hybrid DFT (HSE06) predicts that magnesium titanate in Pnma (keeping the MgSiO3 lattice) has a lowest zone-center optical phonon frequency (negative if imaginary) of -110.6 cm⁻¹.

HISS gives HfAg3S4 in P-43m a lowest zone-center optical phonon frequency (negative if imaginary) of 36.02 cm⁻¹.